compound & space group & method & CBM effective mass [m_e] \\
\hline
KTlHgF6 & P312 & DFT-r2SCAN & 0.71 \\
AgGaMo₂O₈ & P-3m1 & DFT-r2SCAN & 2.80 \\
DyScO2Se & P21/m & DFT-r2SCAN & 0.79 \\
Ba₃(BO₃)Br₃ & P-1 & r2SCAN+rVV10 & 0.47 \\
vanadium dioxide (VO₂) & C2/c & r2SCAN+U & 1.70 \\
cesium hexachlorotitanate(III) (Cs₃TiCl₆) & C2/c & r2SCAN+U+rVV10 & 21.00 \\
CsCu₂ICl₂ & P2₁/m & r2SCAN+rVV10 & 0.43 \\
AgGaGeO₄ & I-4 & DFT-r2SCAN & 0.35 \\